First-principles data

HSE06 on r2SCAN geometries gives an O atom (bonded to 3 In at 2.12 to 2.15 Å) in a-In₂O₃ (defect-free, quenched sample 2) (remark: such values missed their lab check; a learned potential made the glass) a ¹⁷O quadrupolar coupling constant C_Q of 4.94 MHz. LAK on r2SCAN geometries gives an O atom (bonded to 1 Ga and 2 Zn; to 2 Ga and 2 Zn without the defect; 2.27 Å from the defect) at an O vacancy holding one H (charge +1; as H on metal; the missing O was bonded to 1 In, 1 Ga and 2 Zn; nearest metals Zn at 2.1 Å, Ga at 2.1 Å, In at 2.1 Å, Zn at 2.3 Å and Zn at 3.3 Å) in a-InGaZnO₄ (remark: such values missed their lab check; a learned potential made the glass; the sign means little, as η is near 1) a ¹⁷O quadrupolar coupling constant C_Q of 3.94 MHz.